Computed values

gas-phase reaction SiCl(CH3)3 + SiH3NHSiH3 → Si(CH3)3(N(SiH3)2) + HCl, second reactant: a molecular model of an imide bridge; surface modeled: silicon nitride / PW6B95-D3(BJ)//ωB97X-D3(BJ) (remark: not checked against measurements) / ΔH‡ (298 K, singlet path, vs. separated reactants) 115.8 kJ mol⁻¹